Calculated properties

Mo2PtNiSi2 (space group F-43m) was studied in PET-OMat-S (machine-learned potential) (remark: without LO-TO splitting), where its top zone-centre optical mode equals 330 cm-1.

Within DFT (PBEsol), V6TeSe (space group P3) (under 6 GPa pressure) is found to have a V/N of 13.1 Å³/atom.

the barium osmium iron oxide BaOsFeO6 (space group P312) was studied in MS-B86bl (remark: doubtful: the average over energy may be far from the value at the Fermi level itself, and can even change the other way), where its electronic DOS in a window of about ±0.4 eV centered on the Fermi energy equals 0.394 states/eV per atom and its spin polarization around the Fermi energy equals -41.64 %.

the cesium lead bromide CsPbBr3 (space group Cmcm) (+1% strain applied along the [100] axis) was studied in PET-OMat-S (machine-learned potential), where its E(ε) − E(0) equals 0.273 meV atom⁻¹ and its σ (uniaxial, tension positive) equals 0.215 GPa.

Ta4RuFe3 (space group P4/mmm) was studied in r2SCAN meta-GGA, where its formation energy equals -0.15 eV/atom.

the zinc gallium nitride Zn4Ga2N (space group I41/amd) was studied in r2SCAN meta-GGA, where its electronic DOS in a window of about ±0.4 eV centered on the Fermi energy equals 0.217 states/eV per atom.

Within PET-OMat-S (machine-learned potential), YHf4Mn5 intermetallic (space group P4/mmm) is found to have a lowest zone-center optical phonon frequency (negative if imaginary) of 38.53 cm-1.

CI4 (space group I-42m) was studied in rVV10, where its energy at which optical absorption first reaches 10 per micrometre equals 1.563 eV, its 589 nm reflectivity equals 27.83 %, its refractive index n (λ = 589 nm) equals 2.885, its extinction coefficient k at 589 nm equals 0.947, its refractive index n (λ = 193 nm) equals 2.209 and its extinction coefficient k at 193 nm equals 0.782.

Ta11NbCr4 intermetallic (space group Pm-3m) (+1% strain applied along the [111] axis) was studied in MS-B86bl, where its electronic DOS in a window of about ±0.4 eV centered on the Fermi energy equals 1.211 states/eV per atom.

Within DFT (PBEsol), SmAsSe (space group P4/nmm) (-1.2% biaxial strain in the (001) plane) is found to have a magnetization M of 1.70 μ_B/atom.

TiZnSn intermetallic (space group P63/mmc) (keeping the TiZnAl lattice) was studied in r2SCAN+D3(BJ)-ATM, where its electronic DOS in a window of about ±0.2 eV centered on the Fermi energy equals 0.972 states/eV per atom.

Within PET-OMat-S (machine-learned potential), ZrCuGa intermetallic (space group P63/mmc) is found to have a formation energy of -0.44 eV/atom.

Within r2SCAN meta-GGA, the strontium copper selenide SrCu2Se4 (space group I41/a) ((001) plane strained biaxially by +1.2%) is found to have a lattice parameter along the a axis of 7.821 Å, a c-axis length of 11.36 Å, a density of 5.073 g/cm³, an average nearest-neighbor distance of 2.463 Å, a minimum distance from Se to its nearest neighbors of 2.345 Å and a maximum distance from Se to its first-shell neighbors of 2.418 Å.

ScPtAu7 intermetallic (space group Imm2) was studied in r2SCAN meta-GGA, where its formation energy equals -0.31 eV/atom.

Si5Se7 (space group C2/m) was studied in HLE17 (remark: doubtful: the average over energy may be far from the value at the Fermi level itself, and can even change the other way), where its electronic DOS in a window of about ±0.4 eV centered on the Fermi energy equals 0.247 states/eV per atom.

the palladium nickel boride PdNi5B2 (space group Immm) was studied in HSE06 hybrid DFT, where its calculated band-gap energy equals 0.00 eV.

Within HSE06 hybrid DFT, MgHg2STe2 (space group Cm) (under 1.5 GPa pressure) is found to have a calculated band-gap energy of 0.92 eV.

Within r2SCAN meta-GGA, SiGe5 (space group P21/m) is found to have a formation energy of 0.01 eV/atom.

MnIr2Al3 intermetallic (space group P4/mmm) ((110) plane strained biaxially by -3.6%) was studied in DFT (PBEsol), where its V/N equals 12.4 Å³/atom.

Within optPBE-vdW, Cu2Pd5 intermetallic (space group C2/m) (keeping the Pt2Pd5 lattice) is found to have an electronic DOS in a window of about ±0.2 eV centered on the Fermi energy of 1.313 states/eV per atom.

Within r2SCAN+rVV10, YTaN2O (space group Pmc21) (remark: doubtful: it includes the strain energy of another functional's geometry) is found to have a formation energy of -2.30 eV/atom.

Within DFT (PBEsol), NiPd2CuSn4 intermetallic (space group C2/m) (uniaxial [001] strain of +2.4%, laterally clamped) is found to have a calculated band-gap energy of 0.00 eV.

the lead zirconium titanium oxide PbZrTi2O7 (space group P21/m) was studied in HSE06 hybrid DFT, where its calculated Eg (direct) equals 3.910 eV.

Mg3Zn4STe6 (space group R3m) was studied in MACE-MPA-0 (machine-learned potential), where its K0 equals 44 GPa.